1. V$_5$Ir$_4$Pt (P4/mmm): DFT-HSE06 calculated band gap 0.00 eV
2. Ti$_2$IrRh$_9$ (P4/mmm): optB88-vdW density of states within about 0.4 eV of the Fermi level 0.920 states/eV per atom